Simulation summary

hcp Co (P63/mmc), vacancy of Co; RPBE; defect-induced change in total magnetic moment: -1.0 μ_B
bcc Fe (Im-3m), vacancy of Fe, in the lowest form on its migration path; DFT (PBEsol); defect-induced change in total magnetic moment: -1.7 μ_B